Computed values

Pb2Rh3Se2 (space group R-3m) | r2SCAN | lattice constant a (hexagonal axes) 5.772 Å | lattice constant c (hexagonal axes) 14.605 Å